Computed values

formula	system	functional	remark	quadrupole coupling C_Q of ¹¹⁵In [MHz]	field-gradient asymmetry η
low-density amorphous InGaZnO4 (5.53 g/cm³)	In atom (neighbours O at 2.06, 2.13, 2.14, 2.19 and 2.22 Å; nearest metal Ga at 3.00 Å; 3.96 Å from the defect) at an O vacancy (charge +2; the missing O was bonded to 3 In and 1 Ga; nearest metals In at 1.7 Å, Ga at 2.5 Å, In at 2.5 Å, In at 2.6 Å and Zn at 3.0 Å)	r2SCAN	such values missed their lab check, which had only other elements; a learned potential made the glass; includes a lasting rearrangement of the glass	-232	0.48